Computed values

triclinic Ag1 I2 (space group P-1, triclinic)
functional: r²SCAN + SOC
band gap Eg including spin-orbit coupling (r2SCAN): 0.95 eV

monoclinic Ca2 Cu2 Zn3 (space group C2/m, monoclinic)
functional: r2SCAN
remark: metallic, and in good metals electrons carry most of the heat
bulk/shear modulus ratio: 2.11
longitudinal sound velocity vL: 4.35 km/s
transverse acoustic velocity: 2.34 km/s
average speed of sound: 2.61 km/s
Debye temperature TD: 292 K
lower limit of lattice thermal conductivity: 0.71 W/(m·K)